crystal  symmetry  method  lowest zone-centre optic mode frequency (negative when imaginary) [1/cm]
MgLaCoAl2  P4/mmm  SevenNet-l3i5 (machine-learned potential)  -85.72
Ti4GaGe  P-6m2  PBEsol  115.0
LaAg  Cmcm  r²SCAN  60.41
ordered TlOCl0.5I0.5  Pmm2  r2SCAN+D3(BJ)  26.13
ordered La2Se1.5S1.5  Pmc2_1  PBEsol  44.88
ZnBe4S2Se3  Imm2  PET-MAD-S 1.6 (machine-learned potential)  76.53
Ag5Pb  R32  SevenNet-0 (machine-learned potential)  38.25
Pd4Mg3Al  I4/mmm  HSE06  96.46